First-principles data

rev-vdW-DF2 predicts that Pb3Ni2O5 in Cmmm has a V/N of 14.5 A^3/atom.

r2SCAN meta-GGA gives VGe2 in Fddd a V/N of 14.5 A^3/atom.

r²SCAN+D3(BJ) predicts that Cu2ZrTe3 in P21/m has a V/N of 25.7 A^3/atom.

DFT (PBEsol) predicts that ZrTi6Sn4 in R-3m ((0001) plane strained biaxially by +1%) has a V/N of 19.0 A^3/atom.

PET-OMat-S (machine-learned potential) gives ScPtAuCu in Pmmm a V/N of 16.3 A^3/atom.

DFT-LDA predicts that AuPF6 in Fm-3m has a V/N of 16.1 A^3/atom.

DFT (PBEsol) predicts that KAlTe2 in P42/m (+1.5% biaxial strain in the (001) plane) has a V/N of 47.3 A^3/atom.

TPSS gives wurtzite Si0.5Ge0.5 a V/N of 21.8 A^3/atom.

r2SCAN meta-GGA gives Mg2Sc2Ti in I4/mmm a V/N of 22.1 A^3/atom.

r²SCAN+D3(BJ) gives C16Cl8N2 in P-1 a V/N of 15.8 A^3/atom.

DFT (PBEsol) predicts that bismuth oxytelluride (Bi2O2Te) in I4/mmm ((100) plane strained biaxially by +2.4%) has a V/N of 20.4 A^3/atom.

Stillinger-Weber (force field) predicts that HgZn3Se2Te2 in R3m has a V/N of 26.6 A^3/atom.

HSE06+D3(BJ) predicts that Sr3Bi2O4Te2 in R-3m has a V/N of 20.6 A^3/atom.

PET-MAD-S 1.6 (machine-learned potential) predicts that ZrTiIr6 in Fm-3m (-0.8% uniaxial strain along [001]) has a V/N of 14.8 A^3/atom.

vdW-DF-C09 predicts that LaIBr in P21/m has a V/N of 35.2 A^3/atom.

DFT (PBEsol) gives MgTaCo4Ga2 in P4/mmm (+0.75% uniaxial strain along [110]) a V/N of 12.3 A^3/atom.

DFT (PBEsol) predicts that Fe2Ru9Cu in P4/mmm ((001) plane strained biaxially by +0.75%) has a V/N of 12.8 A^3/atom.

DFT (PBEsol) gives LaMn2Si2C in P4/mmm (NSP calculation) a V/N of 13.6 A^3/atom.

vdW-DF-cx predicts that rocksalt molybdenum monocarbide has a V/N of 10.3 A^3/atom.

r2SCAN meta-GGA gives ZrGaCd2 in I4/mmm a V/N of 20.3 A^3/atom.

DFT (PBEsol) predicts that MnCoLiAu6 in Cm has a V/N of 15.5 A^3/atom.

DFT-LDA gives GaBPAs in R3m a V/N of 16.6 A^3/atom.

PET-MAD-S 1.6 (machine-learned potential) predicts that ScNb2In3 in Cmmm has a V/N of 20.3 A^3/atom.

SevenNet-l3i5 (machine-learned potential) gives ordered GaP0.5As0.25Sb0.25 in P3m1 ((0001) plane strained biaxially by +1.5%) a V/N of 24.0 A^3/atom.